Simulation summary

We ran optB88-vdW//r2SCAN+rVV10 on the reaction Hf(MeCp)2Me2 → Hf(MeCp)2Me* + Me* (Hf(MeCp)2Me2 = dimethylbis(methylcyclopentadienyl)hafnium) at a full inhibitor layer of butanethiol (bound by BuSH → C4H9S* + ½ H2; 6.1 per nm²) on bare Cu(111) (1.48 nm² cell) (remark: not checked against measurements; a product has no bond to the surface, and might desorb; a surface atom is drawn up, over an unknown barrier) and found that its E(adsorbed products) − E(separated reactants) is 1.60 eV. When the reaction RuO4 → RuO4* (with its Ru=O added across a bond of the surface's Si, which opens) on OCH3-terminated α-cristobalite SiO2(101) (4.9 OCH3/nm²) (at a gas pressure of 10 Pa, in a 1.63 nm² simulation cell) is calculated with transition-state theory on optB88-vdW//r2SCAN+rVV10 (remark: r2SCAN+rVV10 missed its lab check on sticking probabilities; the product can fall back, so it assumes a further step that takes 1 s; the product is barely a minimum; with estimated vibrations), the log10 of the net turnover frequency in s⁻¹ at 150 °C, neglecting competing reactions is -31.8, the log10 of the net turnover frequency in s⁻¹ at 250 °C, neglecting competing reactions is -28.3, the log10 of the net turnover frequency in s⁻¹ at 350 °C, neglecting competing reactions is -25.9 and the log10 of the net turnover frequency in s⁻¹ at 450 °C, neglecting competing reactions is -24.2. We ran transition-state theory on optB88-vdW//r2SCAN+rVV10 on the reaction MoO2Br* + H2 → MoHOBr(OH)* on amorphous Ta2O5 with 4.7 OH per nm², carrying the product of O-H* + MoO2Br2 → O-MoO2Br* + HBr (at a gas pressure of 10 Pa, in a 1.27 nm² simulation cell) (remark: not checked against measurements; one patch of a glass that a learned potential made; the precursor's own reaction is doubtful; the product can fall back, so it assumes a further step that takes 1 s; the reference surface relaxed to a lower form; the slab has a lower form; with estimated vibrations) and found that its log10 of the net turnover frequency in s⁻¹ at 150 °C, neglecting competing reactions is -19.9, its log10 of the net turnover frequency in s⁻¹ at 250 °C, neglecting competing reactions is -18.4, its log10 of the net turnover frequency in s⁻¹ at 350 °C, neglecting competing reactions is -17.3 and its log10 of the net turnover frequency in s⁻¹ at 450 °C, neglecting competing reactions is -16.5. We ran rev-vdW-DF2//r2SCAN+rVV10 on the reaction [C6H5FN]* + HfCl4 → Cl* + [C6H5FN]HfCl3 at a full inhibitor layer of FC6H4NH2 (bound by FC6H4NH2 + OH* → C6H5NF* + H2O; 3.3 per nm²) on amorphous HfO2 with 6.7 OH per nm² (1.19 nm² cell) (remark: not checked against measurements; from a constrained structure, not a true saddle; one patch of a glass that a learned potential made; the constraint may raise the top) and found that its transition-state energy relative to the separated reactants is 0.03 eV and its activation energy from the adsorbed state is 0.61 eV. When the reaction Hf(NMe2)4 → C8H23HfN4* + H* (by C-H scission, on the surface's metal atoms; Hf(NMe2)4 = tetrakis(dimethylamido)hafnium) at a full inhibitor layer of aniline (bound by aniline → C6H6N* + ½ H2; 3.9 per nm²), less one molecule per cell, on Mo(110), with half a layer of O in threefold hollows (2×1) (1.82 nm² cell, gas at 10 Pa) is calculated with transition-state theory on optB88-vdW//r2SCAN+rVV10 (remark: not checked against measurements; assumes that the H is carried off; with estimated vibrations), the log10 of the net turnover frequency in s⁻¹ at 150 °C, neglecting competing reactions is -2.1, the log10 of the net turnover frequency in s⁻¹ at 250 °C, neglecting competing reactions is -3.2 and the log10 of the net turnover frequency in s⁻¹ at 350 °C, neglecting competing reactions is -3.8. When the reaction O-H* + Ru(EtCp)2 → O-Ru(EtCp)* + EtCpH (Ru(EtCp)2 = bis(ethylcyclopentadienyl)ruthenium) at a full inhibitor layer of aniline (bound by aniline + OH* → C6H6N* + H2O; 4.3 per nm²), less one molecule per cell, on amorphous InGaZnO4 surface with an OH density of 6.9 nm⁻² (at a gas pressure of 10 Pa, in a 1.16 nm² simulation cell) is calculated with transition-state theory on optB88-vdW//r2SCAN+rVV10 (remark: not checked against measurements; a spectator ligand has slipped on or left its metal; an upper limit; assumes that the by-product leaves freely; crowded by its periodic images; from a constrained structure, not a true saddle; one patch of a glass that a learned potential made; the final products' energy is unknown; the slab has a lower form; with estimated vibrations), the log10 of the net turnover frequency in s⁻¹ at 150 °C, neglecting competing reactions is -26.9, the log10 of the net turnover frequency in s⁻¹ at 250 °C, neglecting competing reactions is -22.0 and the log10 of the net turnover frequency in s⁻¹ at 350 °C, neglecting competing reactions is -18.8. When methoxo(methyl)bis(methylcyclopentadienyl)hafnium adsorbed on clean (0001) facet of Ru (supercell area of 1.01 nm²) is calculated with transition-state theory on rev-vdW-DF2//r2SCAN+rVV10 (remark: this method missed its lab check on desorption; crowded by its periodic images; the adsorbed molecule has a nearly broken bond), the Arrhenius activation energy Ea,des for desorption of the intact molecule, T = 250 °C is 1.93 eV, the log10 of the rate coefficient for molecular desorption in s⁻¹ at 150 °C is -1.5, the log10 of the rate coefficient for molecular desorption in s⁻¹ at 250 °C is 2.9, the log10 of the rate coefficient for molecular desorption in s⁻¹ at 350 °C is 5.9 and the log10 of the rate coefficient for molecular desorption in s⁻¹ at 450 °C is 8.0. When bis(ethylcyclopentadienyl)ruthenium adsorbed on W(110)-(2×1)-O (0.5 ML, threefold hollow sites) (supercell area of 1.13 nm²) is calculated with transition-state theory on optB88-vdW//r2SCAN+rVV10 (remark: not checked against measurements), the Arrhenius activation energy Ea,des for desorption of the intact molecule, T = 250 °C is 0.98 eV, the log10 of the rate coefficient for molecular desorption in s⁻¹ at 150 °C is 5.4, the log10 of the rate coefficient for molecular desorption in s⁻¹ at 250 °C is 7.7, the log10 of the rate coefficient for molecular desorption in s⁻¹ at 350 °C is 9.2 and the log10 of the rate coefficient for molecular desorption in s⁻¹ at 450 °C is 10.3. When the reaction [C8H17S]* + Ru(EtCp)2 → EtCp* + [C8H17S]Ru(EtCp) (Ru(EtCp)2 = bis(ethylcyclopentadienyl)ruthenium) at a full inhibitor layer of 1-octanethiol (bound by OctSH → C8H17S* + ½ H2; 5.6 per nm²), less one molecule per cell, on clean TiN(100) (at a gas pressure of 10 Pa, in a 1.78 nm² simulation cell) is calculated with transition-state theory on optB88-vdW//r2SCAN+rVV10 (remark: not checked against measurements; from a constrained structure, not a true saddle; the reference layer relaxed to a lower form; with estimated vibrations), the log k (base 10, k in s⁻¹) for the surface reaction from the adsorbed state at 250 °C is -63.5. We ran r2SCAN+rVV10 on tricarbonyl(trimethylenemethane)ruthenium adsorbed on a full inhibitor layer of butanethiol (bound by BuSH + NH2* → C4H9S* + NH3; 3.4 per nm²) on NH2- and H-passivated Si(100)-(2×1) with one of each on every dimer and the NH2 groups lined up on a single side of the row (supercell area of 1.18 nm²) and found that its nearest-neighbour distance from the molecule's C to inhibitor H is 2.74 Å and its vertical distance of the precursor's Ru above the undisturbed layer's highest heavy atom is 2.7 Å. When the reaction C6H11O* + H2O → C6H12O + OH* at a full inhibitor layer of 3-hexyne (bound by hexyne + H* → C6H11*; 2.8 per nm²) on wurtzite-type CoO(0001) surface with a bridging OH coverage of 5.7 nm⁻² (model of the native oxide of Co) (at a gas pressure of 10 Pa, in a 1.40 nm² simulation cell) is calculated with transition-state theory on optB88-vdW//r2SCAN+rVV10 (remark: r2SCAN+rVV10 missed its lab check on layers' densities and losses; a higher saddle may lie on the way; includes a rearrangement of the surface; the top comes before the co-reactant splits; this method nearly closes the oxide's gap), the log10 of the net turnover frequency in s⁻¹ at 150 °C, neglecting competing reactions is -6.8, the log10 of the net turnover frequency in s⁻¹ at 250 °C, neglecting competing reactions is -5.3, the log10 of the net turnover frequency in s⁻¹ at 350 °C, neglecting competing reactions is -4.4 and the log10 of the net turnover frequency in s⁻¹ at 450 °C, neglecting competing reactions is -3.6. We ran r2SCAN+rVV10 on H2 adsorbed on a full inhibitor layer of acetylacetone (enol) (bound by Hacac + OH* → C5H7O2* + H2O; 2.5 per nm²) on disordered RuO2 layer on Ru(0001), with 3.8 OH per nm² (a model of ruthenium's native oxide) (supercell area of 1.57 nm²) (remark: this method missed its lab check on layers' densities and losses; one patch of a glass that a learned potential made) and found that its energy of molecular adsorption, with negative values meaning bound is -0.10 eV.